Computed values

We ran r2SCAN with semicore states on a Ga atom (bonded to 5 O at 1.87 to 1.99 Å) in amorphous mixed oxide of indium, gallium and zinc in the atomic proportions 3:2:1 (no defects, quench #8) (remark: such values missed their lab check; a learned potential made the glass) and found that its NQCC C_Q for Ga-71 is -15.1 MHz.
When a Ga atom (bonded to 4 O; 2.86 Å from the defect) at interstitial H (charge +1; as a hydroxyl; nearest metals Ga at 2.4 Å, In at 2.6 Å, Ga at 2.9 Å, In at 2.9 Å and In at 3.1 Å) in a-In-Ga-O (cation ratio In:Ga = 2:1) is calculated with HSE06 on r2SCAN geometries (remark: such values missed their lab check; a learned potential made the glass), the NQCC C_Q for Ga-71 is 14.0 MHz.